First-principles data

crystal	system	functional	remark	¹⁷O quadrupolar coupling constant C_Q [MHz]
a-Ga2O3	O atom (bonded to 3 Ga at 1.83 to 2.01 Å) (the higher in coupling of 2 such), defect-free, quenched sample 8	r²SCAN with semicore states	such values missed their lab check; a learned potential made the glass	5.06